{"formula": "BaAuSeF", "sg": "Cmme", "xc": "r2SCAN meta-GGA", "strongest infrared line wavenumber [cm^-1]": 195, "IR intensity of the most intense mode [km/mol]": 218, "total IR intensity [km/mol]": 806, "highest polar longitudinal optical phonon frequency [cm^-1]": 318}
{"formula": "Cu3(OH)2F4", "sg": "P21/c", "xc": "r2SCAN and HSE06", "strongest infrared line wavenumber [cm^-1]": 3337, "IR intensity of the most intense mode [km/mol]": 2256, "total IR intensity [km/mol]": 5160, "highest polar longitudinal optical phonon frequency [cm^-1]": 3397}
{"formula": "X1 phase Y2SiO5", "xc": "r2SCAN meta-GGA", "strongest infrared line wavenumber [cm^-1]": 1003, "IR intensity of the most intense mode [km/mol]": 645, "total IR intensity [km/mol]": 6425, "highest polar longitudinal optical phonon frequency [cm^-1]": 1067}
{"formula": "K2PdP2", "sg": "Cmcm", "xc": "r2SCAN+rVV10 and r2SCAN", "strongest infrared line wavenumber [cm^-1]": 454, "IR intensity of the most intense mode [km/mol]": 186, "total IR intensity [km/mol]": 654, "highest polar longitudinal optical phonon frequency [cm^-1]": 468}